DFT (r2SCAN) predicts that a BaCuGaPd(11-20) slab [R3m, No. 160] (t_film = 4.4 Å) has an E_vac − EF of 3.04 eV.

DFT (r2SCAN) predicts that the (100) surface of SrNi2P2 [I4/mmm] (11.7 Å film) has an E_vac − EF of 3.70 eV.

DFT (r2SCAN) predicts that a (100) film of LaPdAuGe2 (about 9 Å thick (on the ordered crystal's own axes)) has an E_vac − EF of 4.15 eV.

hybrid DFT (HSE06) predicts that a Ga5Ti2(100) slab [P4/mbm, No. 127] (t_film = 18.1 Å) has an E_vac − EF of 3.91 eV.

r2SCAN+rVV10+SOC predicts that the (001) surface of ZrBi [P213] (11.5 Å film) has an E_vac − EF of 3.99 eV.

r2SCAN+D4 gives a BiCuYb(10-10) slab [P63mc, No. 186] (t_film = 15.9 Å) an E_vac − EF of 4.09 eV.

v2-sregTM gives an Al3Pt2Rh(110) slab [P4/mmm, No. 123] (t_film = 6.2 Å) an E_vac − EF of 4.96 eV.

r2SCAN+SOC gives a BIrNSr(100) slab [P4/nmm, No. 129] (t_film = 5.6 Å) an E_vac − EF of 3.55 eV.

HSEsol gives a Co3Ru(10-10) slab [P-3m1, No. 164] (t_film = 6.7 Å) an E_vac − EF of 4.71 eV.

DFT (PBEsol) gives an Au2PdTi(100) slab [Pmmn, No. 59] (t_film = 7.0 Å) an E_vac − EF of 4.87 eV.

DFT (PBEsol) gives a Mo2RhTa3(010) slab [Cmmm, No. 65] (t_film = 20.1 Å) an E_vac − EF of 4.86 eV.

DFT (PBEsol) gives an As2SSc3(010) slab [Immm, No. 71] (t_film = 8.0 Å) an E_vac − EF of 3.59 eV.

DFT (PBEsol) predicts that a MgPt2Si2(100) slab [C2/m, No. 12] (t_film = 9.9 Å) has an E_vac − EF of 4.18 eV.

DFT (PBEsol) predicts that an As2Nb3P(010) slab [Imm2, No. 44] (t_film = 5.1 Å) has an E_vac − EF of 4.62 eV.

hybrid DFT (HSE06) gives an IrSi2Ti2(010) slab [C2/m, No. 12] (t_film = 5.8 Å) an E_vac − EF of 4.51 eV.

r2SCAN+SOC gives a Pt2TiZn2(001) slab [C2/m, No. 12] (t_film = 13.3 Å) an E_vac − EF of 4.63 eV.